| compound | space group | system | method | result |
|---|---|---|---|---|
| tetragonal NaPt4Cd8 | #139 | - | Eliashberg theory (on r2SCAN's linear response, with PBEsol's spin-orbit correction) | electronic heat capacity coefficient calculated with r2SCAN, after any correction for spin-orbit interaction 14.90 mJ/(mol K²); T_c (anisotropic Eliashberg, r2SCAN, any SOC correction included) 0.5 K; electron-phonon interaction constant λ 0.446; T_c from the isotropic Eliashberg equations using r2SCAN with any SOC correction applied 0.3 K; intrinsic London penetration depth from r²SCAN, with any correction for spin-orbit coupling 43 nm; ξ_clean (r²SCAN, incl. spin-orbit coupling correction, if any) 2958 nm |
| HfZr5N4 | C2/m | - | Eliashberg theory (on r2SCAN's linear response, with PBEsol's spin-orbit correction) | electronic heat capacity coefficient calculated with r2SCAN, after any correction for spin-orbit interaction 16.91 mJ/(mol K²); T_c (anisotropic Eliashberg, r2SCAN, any SOC correction included) 3.5 K; electron-phonon interaction constant λ 0.59; superconducting transition temperature from isotropic Eliashberg theory 3.4 K; spread of the SC gap Δ(k) over the FS (r2SCAN, incl. any SOC correction) 44 %; intrinsic London penetration depth from r²SCAN, with any correction for spin-orbit coupling 74 nm |
| Ti2CSb | P63/mmc | - | Eliashberg theory (on r2SCAN's linear response, with PBEsol's spin-orbit correction) | electronic heat capacity coefficient calculated with r2SCAN, after any correction for spin-orbit interaction 9.59 mJ/(mol K²); T_c (anisotropic Eliashberg, r2SCAN, any SOC correction included) 2.9 K; electron-phonon interaction constant λ 0.56; T_c from the isotropic Eliashberg equations using r2SCAN with any SOC correction applied 2.4 K; intrinsic London penetration depth from r²SCAN, with any correction for spin-orbit coupling 51 nm; ξ_clean (r²SCAN, incl. spin-orbit coupling correction, if any) 163 nm |
| tetragonal YMgGa3 | #119 | spin-orbit: if heavy | r2SCAN with the coupling to phonons | electronic heat capacity coefficient calculated with r2SCAN, after any correction for spin-orbit interaction 9.51 mJ/(mol K²) |